Computed values

According to DFT (r2SCAN), an O atom (bonded to 3 Ga; 3.08 Å from the defect) at interstitial H (charge -1; as a hydroxyl; nearest metals Ga at 2.3 Å, Ga at 2.3 Å, Ga at 2.4 Å, Ga at 2.5 Å and Ga at 2.9 Å) in amorphous Ga2O3 (remark: not checked against measurements; a learned potential made the glass; metals trap two of the electrons; includes a lasting rearrangement of the glass; without the cell's charged background, about 0.2 eV higher per unit of positive charge; with the core hole its sign may differ) has an initial-state O 1s core-level binding energy shift relative to the O average in the defect-free film of -0.09 eV and a defect-induced initial-state shift in the O 1s binding energy of the same atom of -0.17 eV.
At the DFT (r2SCAN) level, an O atom (bonded to 2 In and 1 Ga; 2.87 Å from the defect) at interstitial H (charge -1; as H on metal; nearest metals Ga at 1.6 Å, In at 2.4 Å, In at 3.1 Å, In at 3.3 Å and Ga at 3.6 Å) in amorphous In-Ga-O with In:Ga = 3:1 (remark: not checked against measurements; a learned potential made the glass; usually not the lowest form at this charge; includes a lasting rearrangement of the glass; without the cell's charged background, about 0.2 eV higher per unit of positive charge; with the core hole its sign may differ) shows an initial-state O 1s core-level binding energy shift relative to the O average in the defect-free film of 0.13 eV and a defect-induced initial-state shift in the O 1s binding energy of the same atom of -0.08 eV.
At the DFT (r2SCAN) level, an O atom (bonded to 2 In and 1 Ga; 2.79 Å from the defect) at an O vacancy (charge 0; the missing O was bonded to 3 In and 1 Zn; nearest metals In at 1.8 Å, In at 2.1 Å, Zn at 2.4 Å, In at 2.4 Å and Ga at 2.9 Å) in amorphous oxide with a metal composition of In:Ga:Zn = 3:1:1 (remark: not checked against measurements; a learned potential made the glass; with the core hole its sign may differ) shows an initial-state O 1s core-level binding energy shift relative to the O average in the defect-free film of 0.29 eV and a defect-induced initial-state shift in the O 1s binding energy of the same atom of 0.41 eV.
At the DFT (r2SCAN) level, an O atom (bonded to 3 In; 2.94 Å from the defect) at an O vacancy holding one H (charge +1; as H on metal; the missing O was bonded to 3 In and 1 Ga; nearest metals Ga at 1.7 Å, In at 2.4 Å, In at 2.4 Å, In at 2.8 Å and Zn at 3.5 Å) in amorphous In-Ga-Zn oxide (In:Ga:Zn = 5:1:6) (remark: not checked against measurements; a learned potential made the glass; without the cell's charged background, about 0.2 eV higher per unit of positive charge; with the core hole its sign may differ) shows an initial-state O 1s core-level binding energy shift relative to the O average in the defect-free film of -0.41 eV and a defect-induced initial-state shift in the O 1s binding energy of the same atom of 0.24 eV.
At the DFT (r2SCAN) level, an O atom (bonded to 2 Ga and 1 Zn; 3.33 Å from the defect) at an O vacancy (charge +2; the missing O was bonded to 3 Ga; nearest metals Ga at 2.3 Å, Ga at 2.3 Å, Ga at 2.9 Å, Zn at 3.0 Å and Ga at 3.0 Å) in amorphous oxide with a metal composition of In:Ga:Zn = 1:4:1 (remark: not checked against measurements; a learned potential made the glass; includes a lasting rearrangement of the glass; without the cell's charged background, about 0.2 eV higher per unit of positive charge; with the core hole its sign may differ) shows an initial-state O 1s core-level binding energy shift relative to the O average in the defect-free film of -0.04 eV and a defect-induced initial-state shift in the O 1s binding energy of the same atom of -0.23 eV.
At the DFT (r2SCAN) level, an O atom (bonded to 2 In and 2 Zn; 2.88 Å from the defect) at an O vacancy holding one H (charge +1; as H on metal; the missing O was bonded to 2 In and 2 Zn; nearest metals In at 1.9 Å, Zn at 2.0 Å, Zn at 2.2 Å, In at 3.0 Å and Ga at 3.0 Å) in amorphous oxide with a metal composition of In:Ga:Zn = 1:1:4 (remark: not checked against measurements; a learned potential made the glass; without the cell's charged background, about 0.2 eV higher per unit of positive charge; with the core hole its sign may differ) shows an initial-state O 1s core-level binding energy shift relative to the O average in the defect-free film of 0.09 eV and a defect-induced initial-state shift in the O 1s binding energy of the same atom of 0.09 eV.
At the DFT (r2SCAN) level, an O atom (bonded to 1 Ga and 3 Zn; 3.87 Å from the defect) at an O vacancy (charge 0; the missing O was bonded to 1 Ga and 3 Zn; nearest metals Ga at 1.4 Å, Zn at 1.6 Å, Zn at 2.2 Å, Zn at 2.3 Å and Zn at 3.2 Å) in amorphous Ga-Zn-O with Ga:Zn = 1:2 (remark: not checked against measurements; a learned potential made the glass; with the core hole its sign may differ) shows an initial-state O 1s core-level binding energy shift relative to the O average in the defect-free film of -0.09 eV and a defect-induced initial-state shift in the O 1s binding energy of the same atom of 0.14 eV.
At the DFT (r2SCAN) level, an O atom (bonded to 1 In, 1 Ga and 1 Zn; 1.77 Å from the defect) at interstitial H (charge +1; as a hydroxyl; nearest metals Ga at 2.5 Å, In at 2.7 Å, Zn at 2.8 Å, Ga at 3.1 Å and In at 3.1 Å) in amorphous oxide with a metal composition of In:Ga:Zn = 3:2:1 (remark: not checked against measurements; a learned potential made the glass; includes a lasting rearrangement of the glass; without the cell's charged background, about 0.2 eV higher per unit of positive charge; with the core hole its sign may differ) shows an initial-state O 1s core-level binding energy shift relative to the O average in the defect-free film of 0.40 eV and a defect-induced initial-state shift in the O 1s binding energy of the same atom of 0.51 eV.